Relaxed structures from a DFT study of interstitial N near the interface of Si4O5N2 on Si(001)

They can include metastable forms and reference structures, such as a clean host or a free molecule. Learned potentials proposed many of the starting structures, and made any amorphous part.

A periodic cell (H6N23O54Si154, net moment 1 μB), relaxed in r2SCAN:
237
Lattice="11.5491 0 0 0 11.5491 0 -0.5436 -0.5228 28.8671" pbc="T T T"
Si 2.263 2.865 0.05
O 10.946 7.287 0.156
O 0.461 11.468 0.415
O 3.267 11.283 0.54
Si 10.348 11.465 0.522
Si 9.39 3.837 0.559
O 5.229 5.979 0.577
Si 1.911 0.657 0.741
Si 4.553 7.45 0.659
Si 4.939 11.236 0.699
Si 5.221 3.272 0.751
Si 2.26 7.233 1.045
Si 9.506 7.435 1.005
N 1.799 3.537 1.586
Si 9.549 1.796 1.846
O 5.517 8.035 1.837
Si 9.572 9.579 1.939
Si 5.464 5.182 2.038
Si 5.458 1.484 2.141
Si 1.768 5.197 2.22
Si 9.385 5.502 2.231
Si 5.537 9.617 2.301
Si 1.816 9.114 2.366
Si 1.734 2.037 2.587
Si 7.557 1.717 3.279
Si 7.386 5.569 3.417
Si 7.627 9.62 3.382
Si 11.359 5.516 3.513
Si 11.353 9.428 3.483
Si 11.223 1.826 3.578
Si 3.676 5.524 3.566
Si 3.719 1.742 3.721
Si 3.659 9.538 3.699
Si 7.499 7.581 4.706
Si 7.493 3.636 4.766
Si 11.346 7.489 4.831
Si 11.347 11.379 4.831
Si 7.569 11.453 4.814
Si 3.688 7.504 4.883
Si 3.738 3.684 5.009
Si 11.306 3.691 4.976
Si 3.62 11.405 5.047
Si 1.728 7.518 6.199
Si 5.641 7.542 6.192
Si 9.392 7.513 6.159
Si 5.644 11.388 6.219
Si 9.448 11.396 6.217
Si 1.736 3.67 6.272
Si 5.671 3.664 6.284
Si 9.362 3.692 6.253
Si 1.663 11.412 6.276
Si 9.418 9.449 7.541
Si 5.623 1.728 7.609
Si 1.718 1.761 7.633
Si 9.435 1.753 7.601
Si 1.734 5.619 7.601
Si 5.653 5.628 7.587
Si 9.393 5.63 7.591
Si 1.703 9.454 7.553
Si 5.614 9.46 7.566
Si 3.676 1.735 8.936
Si 3.692 5.625 8.932
Si 11.344 5.623 8.948
Si 3.644 9.479 8.883
Si 7.521 9.471 8.941
Si 11.346 9.47 8.915
Si 7.523 1.724 8.973
Si 11.355 1.759 8.975
Si 7.519 5.635 8.998
Si -0.181 -0.178 10.326
Si 3.655 -0.184 10.297
Si -0.183 3.682 10.305
Si 3.68 3.665 10.269
Si 7.51 3.664 10.29
Si -0.181 7.578 10.288
Si 3.655 7.586 10.268
Si 7.518 7.578 10.321
Si 7.513 -0.182 10.351
Si 1.766 3.649 11.642
Si 9.429 3.635 11.627
Si 5.588 3.677 11.644
Si 9.459 7.602 11.646
Si 5.567 7.656 11.633
Si 1.758 -0.183 11.697
Si 5.553 -0.172 11.684
Si 9.452 -0.168 11.698
Si 1.742 7.551 11.663
Si 9.475 5.607 12.85
Si 5.527 5.69 12.861
Si 5.553 1.752 13.03
Si 1.751 5.58 12.968
Si 1.742 1.747 13.065
Si 9.439 1.754 13.063
Si 1.801 9.451 13.086
Si 5.604 9.516 13.131
Si 9.446 9.485 13.088
Si 7.509 5.778 14.047
Si -0.217 5.435 14.253
Si 3.685 5.671 14.32
Si -0.188 1.705 14.444
Si 7.476 1.723 14.385
Si 3.664 1.807 14.448
Si -0.153 9.41 14.401
Si 3.702 9.451 14.539
Si 7.552 9.617 14.52
Si 7.325 3.861 15.284
Si -0.129 7.36 15.534
Si 7.525 7.547 15.603
Si -0.185 -0.247 15.801
Si 3.723 -0.11 15.822
Si -0.265 3.612 15.836
Si 3.603 3.806 15.754
Si 3.727 7.471 15.887
Si 7.621 -0.024 16.048
Si 9.069 3.865 16.74
Si 5.617 4.448 16.794
Si 9.486 7.085 16.784
Si 1.676 6.891 16.943
Si 1.735 0.165 17.031
H 1.72 1.664 17.046
Si 5.776 6.798 16.959
Si 1.694 4.383 17.065
Si 5.582 -0.056 17.293
N 9.284 5.428 17.42
Si 9.68 -0.053 17.457
O 8.305 2.752 17.754
O 1.36 7.869 18.238
O 5.375 10.106 18.212
O 6.043 3.956 18.339
N 5.649 1.348 18.385
N 9.78 7.633 18.423
O 10.258 1.12 18.483
O 1.971 3.719 18.547
O 6.279 6.96 18.52
O 9.473 10.233 18.457
Si 6.901 2.597 18.574
Si 9.705 6.004 18.955
Si 1.839 -0.054 19.366
Si 9.388 8.939 19.425
O 11.142 5.441 19.456
N 3.559 -0.105 19.589
O 3.413 8.673 19.568
Si 4.433 9.94 19.552
Si 4.54 1.32 19.743
Si 1.804 8.386 19.7
N 1.044 1.495 19.944
Si 7.139 7.054 19.895
Si 10.863 1.34 19.991
Si 1.926 3.042 20.021
N 7.799 8.657 20.011
O 7.407 2.315 20.073
N 8.493 5.923 20.137
N 1.187 10.001 20.093
N 3.495 2.526 20.535
O 1.369 7.103 20.681
O 7.574 -0.307 20.773
O 10.117 2.533 20.806
Si 0.456 5.704 20.811
O 10.363 9.048 20.774
O 5.418 9.705 20.815
O 10.581 0.019 20.87
O 1.337 4.298 20.974
H 6.152 6.828 20.951
Si 7.025 9.746 21.062
Si 7.05 1.177 21.191
Si -0.125 10.231 21.193
N 5.374 1.131 21.28
Si 9.031 5.662 21.745
Si 3.902 1.596 22.02
N 10.769 5.895 22.023
H 2.891 0.537 22.053
Si 9.25 2.668 22.195
O 8.654 4.167 22.238
O 7.98 1.669 22.414
O 8.118 6.717 22.575
O 7.356 9.3 22.599
O 0.468 10.471 22.699
Si 7.26 7.854 23.331
O 10.217 2.336 23.43
O 5.664 7.505 23.377
O 4.062 2.007 23.582
H 1.389 4.861 23.668
Si 11.006 6.199 23.706
O 10.835 7.784 24.068
Si 0.992 10.962 24.184
O 2.524 -0.039 24.319
H 7.168 4.391 24.308
N 0.917 5.511 24.282
O 3.254 8.142 24.348
O 9.699 5.574 24.45
Si 4.731 7.552 24.698
O 0.088 0.634 24.753
Si 3.629 1.037 24.849
Si 10.419 1.692 24.892
N 7.857 7.78 24.939
N 7.172 4.99 25.121
N 0.889 9.54 25.127
O 4.657 6.047 25.333
Si 8.436 6.119 25.306
Si 10.924 8.792 25.342
O 9.79 9.936 25.423
O 4.905 0.243 25.454
O 9.153 0.906 25.529
Si 2.213 8.565 25.543
O 10.661 2.957 25.851
Si 1.41 5.602 25.937
N 5.386 8.616 25.883
O 3.058 2.046 25.96
Si 5.801 5.171 26.114
Si 7.07 8.831 26.08
N 7.275 10.548 26.091
O 1.825 7.141 26.214
Si 8.906 11.028 26.25
O 2.6 4.579 26.335
Si 5.918 -0.094 26.698
N 5.204 3.683 26.717
O 10.895 7.968 26.73
O 2.967 9.443 26.661
Si 3.506 3.332 26.862
N 0.033 5.303 26.942
N 8.913 6.16 26.938
Si -0.413 3.667 27.21
Si 4.435 9.097 27.219
O 6.494 1.286 27.317
O 6.33 6.046 27.389
Si 10.499 6.547 27.411
O 0.883 2.825 27.629
O 7.488 8.374 27.588
O 9.326 -0.487 27.828
Si 6.167 2.78 27.897
N 5.072 10.536 27.939
Si 7.665 6.781 27.952
O 4.272 7.873 28.25
O 7.587 3.418 28.369
N 3.301 2.864 28.518
O 10.122 3.553 28.452
H 1.23 6.999 28.555

A periodic cell (H6N23O54Si154, charge -1), relaxed in r2SCAN:
237
Lattice="11.5491 0 0 0 11.5491 0 -0.5436 -0.5228 28.8671" pbc="T T T"
O 10.853 7.43 0.099
O 0.395 11.297 0.336
O 3.294 11.263 0.353
Si 10.305 11.396 0.511
Si 9.297 3.85 0.565
O 5.028 6.074 0.59
Si 4.579 7.636 0.605
Si 4.94 11.253 0.622
Si 2.182 3.425 0.67
N 1.744 6.354 0.663
Si 2.271 7.92 0.698
Si 5.178 3.3 0.825
Si 9.447 7.465 0.992
Si 1.84 11.269 1.179
Si 9.562 1.784 1.805
O 5.601 8.084 1.811
Si 1.759 5.344 1.958
Si 5.401 5.278 2.013
Si 9.528 9.578 1.98
Si 5.48 1.468 2.127
Si 1.834 1.728 2.241
Si 9.386 5.525 2.221
Si 5.538 9.664 2.289
Si 1.797 9.375 2.443
Si 7.578 1.716 3.257
Si 11.35 1.836 3.413
Si 11.402 5.52 3.436
Si 7.362 5.611 3.367
Si 7.604 9.653 3.411
Si 3.595 5.557 3.495
Si 11.31 9.435 3.536
Si 3.693 1.708 3.63
Si 3.69 9.546 3.745
Si 7.478 3.659 4.71
Si 7.486 7.593 4.699
Si 7.573 -0.062 4.829
Si 11.333 7.465 4.811
Si 11.34 11.432 4.793
Si 3.683 3.684 4.901
Si 11.35 3.678 4.871
Si 3.693 7.494 4.875
Si 3.645 11.432 5.053
Si 9.392 7.517 6.139
Si 1.732 3.667 6.228
Si 5.628 3.66 6.202
Si 9.387 3.68 6.162
Si 1.721 7.522 6.177
Si 5.631 7.542 6.185
Si 1.66 11.421 6.246
Si 5.651 11.418 6.232
Si 9.462 11.435 6.206
Si 5.639 5.611 7.547
Si 9.402 5.612 7.538
Si 1.696 9.461 7.529
Si 9.426 9.464 7.512
Si 1.714 1.768 7.606
Si 5.619 1.762 7.594
Si 9.43 1.783 7.581
Si 1.733 5.615 7.568
Si 5.612 9.467 7.553
Si 3.669 1.743 8.917
Si 3.686 5.62 8.908
Si 7.52 5.613 8.949
Si 11.343 5.618 8.918
Si 3.638 9.483 8.864
Si 7.526 9.478 8.916
Si 11.345 9.474 8.898
Si 7.519 1.746 8.955
Si 11.353 1.77 8.953
Si 3.65 7.584 10.247
Si -0.187 -0.172 10.306
Si 3.65 -0.18 10.278
Si 7.511 -0.173 10.327
Si -0.184 3.685 10.291
Si 3.674 3.667 10.257
Si 7.509 3.67 10.282
Si -0.184 7.574 10.266
Si 7.52 7.567 10.279
Si 1.761 3.648 11.633
Si 9.428 3.633 11.616
Si 5.584 3.674 11.63
Si 1.737 7.548 11.648
Si 5.571 7.647 11.606
Si 9.454 7.593 11.625
Si 1.753 -0.181 11.681
Si 5.551 -0.173 11.663
Si 9.447 -0.166 11.682
Si 9.472 5.602 12.84
Si 5.526 5.685 12.847
Si 5.551 1.746 13.016
Si 1.746 5.577 12.959
Si 1.737 1.744 13.055
Si 9.435 1.749 13.055
Si 1.794 9.451 13.074
Si 5.604 9.51 13.11
Si 9.44 9.482 13.072
Si 7.507 5.763 14.04
Si -0.222 5.426 14.246
Si 3.684 5.662 14.308
Si -0.192 1.697 14.439
Si 7.471 1.712 14.379
Si 3.663 1.801 14.436
Si -0.161 9.408 14.396
Si 3.702 9.447 14.525
Si 7.547 9.612 14.512
Si 7.319 3.846 15.283
Si -0.134 7.352 15.524
Si 7.521 7.537 15.589
Si 3.602 3.796 15.746
Si -0.193 -0.25 15.808
Si 3.725 -0.113 15.815
Si -0.272 3.6 15.833
Si 3.724 7.462 15.874
Si 7.614 -0.028 16.055
Si 9.058 3.846 16.744
Si 5.614 4.432 16.798
Si 9.479 7.072 16.773
Si 5.772 6.785 16.945
Si 1.674 6.867 16.926
Si 1.738 0.159 17.025
H 1.721 1.658 17.042
Si 1.693 4.359 17.064
Si 5.572 -0.056 17.307
N 9.278 5.415 17.406
Si 9.673 -0.056 17.477
O 8.297 2.747 17.779
O 1.357 7.835 18.225
O 5.355 10.094 18.205
O 6.033 3.939 18.346
N 5.644 1.328 18.428
N 9.769 7.616 18.415
O 10.234 1.101 18.535
O 1.974 3.691 18.547
O 6.277 6.958 18.503
O 9.468 10.216 18.461
Si 6.895 2.584 18.606
Si 9.693 5.987 18.943
Si 1.836 -0.072 19.36
O 11.128 5.42 19.446
Si 9.382 8.918 19.423
Si 4.419 9.921 19.548
N 3.553 -0.122 19.612
O 3.406 8.649 19.557
Si 1.796 8.357 19.684
Si 4.534 1.302 19.792
Si 7.13 7.039 19.884
Si 10.86 1.305 20.039
N 1.038 1.469 19.951
Si 1.916 3.02 20.027
N 7.792 8.644 20.009
O 7.397 2.303 20.109
N 8.476 5.897 20.116
N 1.177 9.973 20.053
N 3.479 2.508 20.566
O 1.348 7.081 20.671
O 7.55 -0.319 20.795
Si 0.432 5.681 20.81
O 10.366 9.009 20.764
O 5.404 9.685 20.807
O 10.596 -0.025 20.911
O 10.139 2.486 20.892
H 6.131 6.811 20.927
O 1.319 4.277 20.968
Si 7.009 9.726 21.064
Si 7.044 1.167 21.234
Si -0.107 10.177 21.187
N 5.363 1.14 21.343
Si 9.004 5.627 21.728
N 10.738 5.851 22.015
H 2.895 0.509 22.083
Si 3.874 1.598 22.074
O 8.615 4.136 22.223
Si 9.252 2.655 22.268
O 7.997 1.63 22.453
O 8.081 6.684 22.534
O 7.31 9.259 22.596
O 0.548 10.362 22.666
O 5.632 7.413 23.348
Si 7.22 7.803 23.311
O 3.941 2.046 23.637
O 10.182 2.43 23.556
H 1.306 4.808 23.701
Si 10.952 6.172 23.705
O 10.783 7.771 23.993
Si 1.025 10.877 24.163
H 7.037 4.396 24.311
N 0.854 5.487 24.299
O 3.216 8.08 24.329
O 2.535 -0.085 24.36
O 9.632 5.551 24.438
O 0.073 0.547 24.614
Si 4.705 7.52 24.676
Si 3.588 1.036 24.913
Si 10.508 1.664 24.944
N 7.834 7.746 24.904
N 0.884 9.468 25.116
N 7.087 4.951 25.154
Si 8.369 6.078 25.316
Si 10.897 8.751 25.292
O 4.94 0.291 25.401
O 4.595 6.042 25.373
O 9.792 9.923 25.4
O 9.228 0.922 25.602
Si 2.196 8.48 25.553
N 5.387 8.663 25.764
O 11.025 2.776 25.971
Si 1.328 5.54 25.971
Si 7.066 8.843 26.012
N 7.285 10.568 26.023
O 3.019 1.937 26.123
Si 5.713 5.14 26.166
O 1.826 7.057 26.234
Si 8.917 11.015 26.243
O 2.446 4.439 26.37
Si 5.946 -0.056 26.649
O 10.863 7.876 26.631
O 2.976 9.368 26.644
N 5.072 3.671 26.792
N -0.054 5.244 26.945
N 8.841 6.142 26.937
Si 3.375 3.273 27.021
Si 4.484 9.13 27.141
O 6.504 1.324 27.292
Si -0.393 3.611 27.351
O 6.28 6.01 27.419
Si 10.436 6.509 27.401
O 7.447 8.378 27.525
O 9.254 10.992 27.831
Si 6.067 2.767 27.935
Si 7.602 6.793 27.943
N 5.09 10.578 27.864
O 0.703 2.799 28.202
O 4.548 7.909 28.167
O 9.869 3.581 28.296
H 1.334 8.229 28.402
O 7.416 3.463 28.491
N 3.174 2.921 28.72

A periodic cell (H6N23O54Si154, net moment 1 μB), relaxed in r2SCAN:
237
Lattice="11.5491 0 0 0 11.5491 0 -0.5436 -0.5228 28.8671" pbc="T T T"
Si 2.062 3.309 0.057
O 10.919 7.232 0.151
O 3.297 11.281 0.346
O 0.328 11.266 0.36
Si 9.373 3.774 0.548
O 5.1 6.011 0.567
Si 4.937 11.23 0.635
Si 10.243 11.367 0.559
O 1.77 1.731 0.708
Si 5.104 3.296 0.715
Si 4.513 7.518 0.657
Si 9.476 7.406 0.996
Si 2.218 7.5 1.068
Si 1.817 11.456 1.082
N 1.763 3.913 1.639
Si 9.491 1.757 1.84
O 5.504 8.05 1.839
Si 5.379 5.21 2.014
Si 9.52 9.531 1.984
Si 5.405 1.497 2.082
Si 9.361 5.476 2.213
Si 1.723 5.525 2.307
Si 1.797 9.449 2.342
Si 5.513 9.64 2.293
Si 1.683 2.278 2.38
Si 7.498 1.733 3.26
Si 7.341 5.575 3.378
Si 7.585 9.626 3.402
Si 11.236 1.868 3.474
Si 11.331 9.472 3.512
Si 3.616 1.773 3.588
Si 3.66 5.626 3.606
Si 11.292 5.622 3.556
Si 3.65 9.587 3.724
Si 7.452 3.655 4.744
Si 7.462 7.586 4.702
Si 7.531 -0.066 4.807
Si 11.325 11.451 4.802
Si 3.684 3.705 4.947
Si 11.299 3.725 4.925
Si 3.686 7.577 4.926
Si 11.3 7.564 4.88
Si 3.587 -0.063 5.011
Si 5.604 -0.099 6.204
Si 9.425 -0.089 6.195
Si 5.62 3.685 6.248
Si 9.346 3.716 6.212
Si 1.706 7.557 6.214
Si 5.628 7.583 6.214
Si 9.348 7.564 6.173
Si 1.638 -0.095 6.255
Si 1.711 3.698 6.25
Si 1.683 9.501 7.549
Si 9.39 9.51 7.532
Si 1.696 1.794 7.622
Si 5.602 1.773 7.605
Si 9.412 1.799 7.592
Si 1.716 5.643 7.592
Si 5.621 5.647 7.573
Si 9.377 5.654 7.569
Si 5.593 9.516 7.56
Si 3.654 1.765 8.929
Si 3.67 5.648 8.929
Si 11.325 5.648 8.937
Si 3.625 9.514 8.879
Si 7.5 9.526 8.936
Si 11.324 9.507 8.908
Si 7.503 1.766 8.966
Si 11.336 1.791 8.965
Si 7.499 5.655 8.976
Si 3.641 -0.154 10.294
Si 11.352 -0.146 10.322
Si 3.666 3.689 10.268
Si 7.498 3.697 10.287
Si 11.353 3.709 10.3
Si 3.639 7.615 10.262
Si 7.504 7.61 10.296
Si 11.353 7.607 10.276
Si 7.499 -0.139 10.352
Si 1.753 3.671 11.64
Si 5.578 3.698 11.638
Si 9.418 3.659 11.623
Si 9.444 7.626 11.634
Si 5.559 7.68 11.622
Si 1.746 -0.158 11.693
Si 5.541 -0.145 11.681
Si 9.44 -0.139 11.697
Si 1.727 7.578 11.661
Si 9.466 5.631 12.843
Si 5.522 5.711 12.851
Si 5.55 1.774 13.028
Si 1.745 5.601 12.963
Si 1.737 1.768 13.064
Si 9.433 1.777 13.063
Si 1.789 9.478 13.089
Si 5.6 9.538 13.125
Si 9.439 9.508 13.085
Si 7.502 5.79 14.043
Si -0.223 5.454 14.244
Si 3.685 5.682 14.314
Si -0.191 1.721 14.443
Si 7.473 1.735 14.387
Si 3.665 1.823 14.445
Si -0.164 9.438 14.412
Si 3.7 9.468 14.536
Si 7.549 9.634 14.521
Si 7.324 3.871 15.284
Si -0.128 7.375 15.527
Si 7.522 7.559 15.598
Si -0.188 -0.216 15.824
Si 3.736 -0.093 15.821
Si -0.26 3.627 15.827
Si 3.613 3.817 15.755
Si 3.732 7.48 15.878
Si 7.634 -0.007 16.058
Si 9.075 3.867 16.731
Si 5.629 4.45 16.81
Si 9.485 7.087 16.77
Si 1.684 6.883 16.923
Si 1.751 0.189 17.028
H 1.734 1.687 17.046
Si 5.778 6.803 16.957
Si 1.702 4.379 17.063
Si 5.598 -0.044 17.297
N 9.287 5.431 17.405
Si 9.688 -0.022 17.503
O 8.325 2.758 17.759
O 1.378 7.852 18.223
O 5.391 10.109 18.204
N 5.678 1.348 18.405
O 6.066 3.954 18.354
N 9.779 7.629 18.41
O 1.978 3.708 18.545
O 6.281 6.975 18.517
O 9.486 10.234 18.467
O 10.238 1.123 18.582
Si 6.931 2.598 18.597
Si 9.709 6.001 18.94
Si 1.862 -0.056 19.357
O 11.144 5.434 19.444
Si 9.397 8.929 19.417
Si 4.452 9.937 19.544
N 3.583 -0.105 19.594
O 3.44 8.663 19.555
Si 1.83 8.371 19.677
Si 4.568 1.32 19.758
Si 7.146 7.054 19.889
N 1.064 1.481 19.965
Si 1.939 3.034 20.023
N 7.812 8.656 20.015
N 1.208 9.985 20.043
Si 10.888 1.313 20.079
O 7.455 2.308 20.094
N 8.493 5.91 20.12
N 3.51 2.521 20.543
O 1.379 7.095 20.665
O 10.391 9.003 20.75
O 7.599 -0.307 20.808
Si 0.461 5.699 20.799
O 5.435 9.711 20.811
O 10.633 -0.026 20.938
H 6.159 6.826 20.945
O 10.199 2.482 20.979
O 1.343 4.293 20.968
Si 7.04 9.744 21.069
Si 7.089 1.183 21.225
Si -0.081 10.164 21.171
N 5.405 1.153 21.302
Si 9.029 5.641 21.725
H 2.927 0.51 22.045
Si 3.915 1.591 22.027
N 10.764 5.882 22.006
O 8.654 4.156 22.247
Si 9.284 2.672 22.331
O 8.02 1.65 22.467
O 8.123 6.696 22.556
O 7.352 9.279 22.604
O 0.573 10.294 22.656
Si 7.262 7.825 23.318
O 5.67 7.455 23.361
O 4.024 1.995 23.598
O 10.163 2.485 23.674
H 1.293 4.805 23.688
Si 10.977 6.205 23.686
O 10.785 7.788 24.031
Si 1.033 10.842 24.131
O 2.549 -0.126 24.304
H 7.121 4.404 24.272
N 0.881 5.522 24.273
O 3.249 8.092 24.333
O 9.695 5.553 24.452
O 0.074 0.515 24.556
Si 4.732 7.52 24.679
Si 3.624 0.974 24.837
N 7.866 7.753 24.922
Si 10.563 1.643 24.998
N 7.152 4.966 25.11
N 0.893 9.464 25.133
O 4.636 6.022 25.334
Si 8.424 6.088 25.301
Si 10.917 8.74 25.347
O 4.933 0.217 25.409
Si 2.22 8.493 25.546
O 9.814 9.905 25.5
O 9.284 0.917 25.684
N 5.399 8.602 25.839
Si 1.377 5.553 25.923
O 3.041 1.936 25.991
Si 7.082 8.822 26.043
N 7.291 10.546 26.034
O -0.319 2.646 26.081
Si 5.783 5.147 26.108
O 2.521 4.449 26.23
O 1.859 7.065 26.23
Si 8.916 11.009 26.293
O 2.979 9.392 26.64
Si 5.938 -0.106 26.662
N 5.169 3.654 26.691
O 10.912 7.835 26.683
Si 3.482 3.278 26.813
N 8.893 6.105 26.935
N 0.066 5.202 27.005
Si 4.46 9.085 27.183
O 6.476 1.281 27.304
Si -0.157 3.534 27.436
O 6.315 6.007 27.391
Si 10.488 6.444 27.416
O 7.487 8.351 27.551
Si 6.118 2.763 27.897
Si 7.65 6.761 27.936
N 5.106 10.518 27.894
O 9.174 10.993 27.894
O 4.33 7.873 28.226
O 7.529 3.398 28.407
O 10.103 3.387 28.406
N 3.159 2.932 28.476
H 1.169 7.186 28.569

A periodic cell (H6N23O54Si154, charge +1), relaxed in r2SCAN:
237
Lattice="11.5491 0 0 0 11.5491 0 -0.5436 -0.5228 28.8671" pbc="T T T"
O 10.929 7.254 0.139
Si 9.395 3.775 0.514
O 5.239 5.993 0.558
Si 4.557 7.454 0.638
O 3.195 11.176 0.595
Si 10.321 11.334 0.611
Si 1.808 0.511 0.71
Si 5.072 3.302 0.675
O 0.436 11.145 0.662
Si 4.884 11.23 0.696
Si 2.261 7.229 1.031
Si 9.486 7.369 0.983
N 1.743 3.578 1.521
Si 9.535 1.746 1.827
O 5.473 8.027 1.856
Si 5.439 5.167 2.005
Si 9.505 9.487 1.972
Si 5.39 1.515 2.078
Si 1.729 5.197 2.228
Si 9.373 5.438 2.201
Si 5.527 9.612 2.294
Si 1.721 2.05 2.452
Si 1.805 8.965 2.546
Si 7.514 1.711 3.227
Si 7.368 5.534 3.386
Si 7.59 9.593 3.411
Si 11.234 1.819 3.522
Si 3.655 5.512 3.541
Si 11.321 5.498 3.51
Si 11.299 9.43 3.508
Si 3.671 1.758 3.665
Si 3.669 9.592 3.722
Si 7.467 3.613 4.744
Si 7.466 7.547 4.687
Si 7.534 -0.085 4.791
Si 11.34 7.457 4.841
Si 11.331 11.399 4.825
Si 3.62 7.486 4.863
Si 3.704 3.677 4.991
Si 11.299 3.664 4.958
Si 3.586 -0.089 5.054
Si 9.357 7.517 6.145
Si 9.344 3.676 6.226
Si 1.699 7.509 6.224
Si 5.606 7.549 6.164
Si 5.621 11.406 6.21
Si 9.418 11.411 6.196
Si 1.715 3.666 6.268
Si 5.644 3.656 6.26
Si 1.633 11.417 6.282
Si 5.585 9.467 7.546
Si 9.397 9.459 7.521
Si 5.602 1.736 7.607
Si 1.698 1.765 7.638
Si 9.416 1.755 7.594
Si 1.716 5.605 7.611
Si 5.611 5.626 7.56
Si 9.385 5.62 7.564
Si 1.683 9.458 7.555
Si 3.659 1.734 8.935
Si 3.673 5.621 8.936
Si 11.321 5.621 8.945
Si 3.627 9.48 8.88
Si 7.498 9.475 8.921
Si 11.321 9.473 8.909
Si 7.505 1.729 8.964
Si 11.333 1.762 8.973
Si 7.497 5.646 8.964
Si 3.64 -0.185 10.295
Si 7.497 -0.18 10.34
Si 11.351 -0.177 10.323
Si 3.667 3.662 10.271
Si 7.494 3.675 10.27
Si 11.348 3.683 10.304
Si 3.64 7.588 10.267
Si 7.504 7.582 10.303
Si 11.351 7.58 10.282
Si 9.409 3.641 11.618
Si 1.751 3.65 11.639
Si 5.58 3.679 11.635
Si 9.443 7.607 11.64
Si 5.558 7.659 11.626
Si 1.744 -0.182 11.694
Si 5.542 -0.172 11.678
Si 9.435 -0.166 11.692
Si 1.725 7.557 11.662
Si 9.462 5.611 12.843
Si 5.52 5.69 12.851
Si 5.551 1.753 13.022
Si 1.742 5.582 12.963
Si 1.734 1.749 13.061
Si 9.425 1.757 13.054
Si 1.786 9.458 13.091
Si 5.599 9.518 13.127
Si 9.437 9.49 13.088
Si 7.499 5.78 14.042
Si -0.227 5.439 14.244
Si 3.681 5.668 14.311
Si -0.197 1.71 14.437
Si 7.47 1.722 14.384
Si 3.663 1.809 14.44
Si -0.166 9.424 14.414
Si 3.697 9.455 14.536
Si 7.547 9.623 14.523
Si 7.32 3.861 15.278
Si -0.133 7.362 15.526
Si 7.519 7.548 15.596
Si -0.19 -0.224 15.818
Si 3.732 -0.104 15.818
Si -0.267 3.617 15.826
Si 3.607 3.805 15.75
Si 3.728 7.468 15.874
Si 7.63 -0.016 16.057
Si 9.068 3.863 16.73
Si 5.623 4.447 16.801
Si 9.481 7.08 16.773
Si 1.679 6.878 16.923
Si 1.746 0.186 17.024
H 1.732 1.685 17.028
Si 5.773 6.799 16.957
Si 1.697 4.374 17.061
Si 5.592 -0.048 17.295
N 9.276 5.425 17.408
Si 9.687 -0.024 17.499
O 8.314 2.748 17.745
O 1.379 7.858 18.215
O 5.384 10.109 18.203
O 6.059 3.956 18.342
N 5.668 1.351 18.392
N 9.774 7.627 18.409
O 1.972 3.708 18.541
O 6.273 6.976 18.515
O 9.491 10.232 18.46
O 10.236 1.128 18.567
Si 6.92 2.599 18.586
Si 9.696 6 18.944
Si 1.853 -0.05 19.357
O 11.133 5.431 19.441
Si 9.397 8.931 19.416
Si 4.446 9.942 19.546
N 3.573 -0.102 19.588
O 3.434 8.668 19.558
Si 4.557 1.324 19.747
Si 1.824 8.378 19.674
Si 7.136 7.066 19.889
N 1.055 1.487 19.961
Si 1.932 3.039 20.022
N 7.809 8.665 20.009
N 1.199 9.991 20.043
Si 10.877 1.324 20.069
O 7.442 2.324 20.084
N 8.482 5.923 20.126
N 3.505 2.527 20.537
O 1.372 7.099 20.656
O 7.598 -0.291 20.779
Si 0.454 5.705 20.791
O 10.387 9.012 20.753
O 5.434 9.719 20.81
O 10.618 -0.016 20.926
H 6.15 6.844 20.948
O 10.179 2.495 20.96
O 1.336 4.3 20.964
Si 7.042 9.762 21.057
Si 7.079 1.193 21.207
Si -0.089 10.18 21.17
N 5.397 1.149 21.285
Si 9.021 5.663 21.731
Si 3.919 1.599 22.02
N 10.758 5.907 21.998
H 2.914 0.533 22.052
Si 9.262 2.685 22.312
O 8.646 4.177 22.25
O 7.997 1.666 22.453
O 8.124 6.725 22.574
O 7.372 9.318 22.597
O 0.567 10.341 22.656
Si 7.273 7.873 23.324
O 5.677 7.526 23.375
O 4.07 1.992 23.591
H 1.349 4.895 23.649
O 10.132 2.481 23.654
Si 10.988 6.245 23.669
O 10.792 7.827 24.027
Si 1.033 10.895 24.128
N 0.909 5.586 24.243
O 2.556 -0.091 24.313
H 7.157 4.432 24.254
O 3.263 8.161 24.352
O 9.716 5.594 24.451
O 0.079 0.564 24.572
Si 4.742 7.577 24.691
Si 3.641 1 24.84
N 7.867 7.799 24.937
Si 10.551 1.684 24.994
N 7.17 5.008 25.083
N 0.892 9.518 25.132
O 4.651 6.07 25.327
Si 8.437 6.131 25.284
Si 10.917 8.791 25.331
O 4.929 0.23 25.458
O 9.8 9.948 25.454
Si 2.218 8.555 25.55
O 9.299 0.953 25.738
Si 1.394 5.619 25.891
N 5.404 8.644 25.88
O 3.06 2.001 25.962
O -0.36 2.756 26.02
Si 5.803 5.182 26.077
Si 7.092 8.851 26.083
N 7.313 10.575 26.143
O 2.547 4.523 26.199
O 1.861 7.128 26.235
Si 8.958 11.033 26.328
Si 5.926 -0.087 26.715
N 5.198 3.687 26.665
O 10.896 7.923 26.695
O 2.965 9.437 26.672
Si 3.505 3.344 26.772
N 8.902 6.14 26.922
N 0.069 5.292 26.958
Si 4.441 9.109 27.21
O 6.474 1.297 27.348
Si -0.166 3.632 27.374
O 6.321 6.035 27.37
Si 10.49 6.51 27.389
O 7.49 8.364 27.592
Si 6.116 2.795 27.888
Si 7.657 6.765 27.928
O 9.386 10.95 27.906
N 5.048 10.547 27.952
O 4.292 7.887 28.252
O 1.191 1.105 28.393
N 3.162 3.025 28.436
O 7.527 3.414 28.416
O 10.106 3.467 28.373
H 1.136 7.193 28.637
Si 1.493 2.708 28.703
